DFT-r2SCAN run on Y7LuC3N [R3m] finished: DOS near E_F (about ±0.4 eV) = 0.669 states/eV per atom, ΔH_mix relative to Y8C3N (R-3m) and Lu8C3N (R-3m) = 0.251 meV/atom
DFT-HSE06 run on monoclinic Ni3PtSi4 [P21/m], (0 1 0) face, film thickness 3.4 Å finished: work function = 4.97 eV
DFT-r2SCAN run on AgAl [Fd-3m], Ge substituting for Al, 1 in 16 (remark: doubtful) finished: ΔE_sub = 0.53 eV
DFT-r2SCAN run on Ag [Cmcm] finished: DOS near E_F (about ±0.4 eV) = 0.262 states/eV per atom
DFT-r2SCAN run on rhombohedral Ag2AuPt [R-3m], (11-20) face, film thickness 4.2 Å (remark: doubtful) finished: DOS near E_F (about ±0.2 eV) = 0.547 states/eV per atom
vdW-DF-cx run on orthorhombic Ga2CrMn3 [Amm2] (remark: doubtful: it includes the strain energy of another functional's geometry) finished: ΔH_mix relative to Mn2Ga (I4/mmm) and Cr2Ga (I4/mmm) = -16.48 meV/atom
DFT (LDA) run on tetragonal Hg2SeTe [P-4m2], (1 0 0) face, film thickness 6.7 Å finished: ionization potential = 5.14 eV
HISS run on tetragonal SnNiSrGe2 [I4mm], neutral Sn antisite on the Ge site (SnGe), calculated in a cell of 25 atoms finished: DOS near E_F (about ±0.4 eV) = 0.282 states/eV per atom
DFT-PBEsol run on orthorhombic Ba3GeO [Pnma], (1 0 0) face, film thickness 15.1 Å finished: ionization potential = 1.77 eV
DFT-HSE06 run on tetragonal Pd2TiHf3 [P4mm], (1 1 0) face, film thickness 4.6 Å finished: computed energy gap = 0.00 eV
DFT-HSE06 run on Pb4CdS5 [I4/m], (100) surface, 9.2 Å film finished: average nearest-neighbour interatomic distance = 2.686 Å, film thickness t from the outermost nuclear positions = 8.410 Å, shortest interatomic distance = 2.595 Å
DFT-PBEsol run on Ti5CuAl4 [P4/mmm], (101) surface, 5.5 Å film finished: DOS near E_F (about ±0.2 eV) = 1.426 states/eV per atom
HISS run on orthorhombic CuV3 [Cmmm], (0 1 0) face, film thickness 5.8 Å finished: work function = 4.36 eV
DFT-r2SCAN run on CdZn3Te4 [P-4m2], neutral Cd vacancy, 32-atom cell, from the pure elements finished: formation enthalpy = 2.58 eV
DFT-r2SCAN run on monoclinic AlGa3Mg2O8 [C2/m], neutral Ga-site vacancy (VGa) (6-fold site), vs. pure elements, 28 atoms/cell finished: formation enthalpy = 9.54 eV
rev-vdW-DF2 run on tetragonal Mo2WTa3 [P4/mmm] finished: computed energy gap = 0.00 eV
DFT-HSE06 run on orthorhombic CuPdMgO4 [Imma], neutral Pd-site vacancy (VPd), calculated in a cell of 28 atoms finished: computed maximum gap around the Fermi energy = 1.292 eV, computed occupied-unoccupied gap = 1.292 eV, total magnetization of the cell = 8 Bohr magnetons, largest atomic spin magnetic moment = 1.000 Bohr magnetons
DFT-PBEsol run on TiGaAl [I41/amd], neutral Ti-on-Ga antisite, 24-atom cell finished: DOS near E_F (about ±0.4 eV) = 0.537 states/eV per atom
DFT-r2SCAN run on rhombohedral Ag3NO3Se [R3c], substitutional Sb on the Se site (SbSe), 1-in-4 replacement finished: total magnetization of the cell = 0.998 Bohr magnetons, largest atomic spin magnetic moment = 0.104 Bohr magnetons
SOGGA run on hexagonal AuHf6As2 [P-62m], (10-10) face, film thickness 19.3 Å (remark: doubtful: it includes the strain energy of another functional's geometry) finished: specific surface energy = 1.99 J/m²
DFT-HSE06 run on tetragonal MoWGeSi3 [P4/mmm], neutral Si-site vacancy (VSi) (next to 1 Mo, 5 Si and 4 W), calculated in a cell of 48 atoms finished: DOS near E_F (about ±0.4 eV) = 0.209 states/eV per atom
vdW-DF2 run on orthorhombic Al4CuPdCa2 [Amm2], (0 1 0) face, film thickness 4.2 Å finished: work function = 3.47 eV
DFT-r2SCAN run on Ca5Mg [P4/mmm] finished: lattice parameter a = 4.013 Å, lattice parameter c = 14.66 Å, mass per unit volume = 1.580 g/cm^3, average nearest-neighbour interatomic distance = 3.674 Å, shortest interatomic distance = 3.432 Å
DFT-r2SCAN run on orthorhombic Co2MoTi3Si3 [Amm2] finished: lattice parameter a = 3.449 Å, length of lattice vector b = 10.76 Å, lattice parameter c = 6.539 Å